Calculated properties

With DFT-LDA, we obtain for fcc elemental thallium a D(E) averaged from about 0.2 eV below to about 0.2 eV above E_F of 0.515 states/eV per atom and a Fermi velocity averaged over the Fermi surface of 12.03 10⁵ m/s.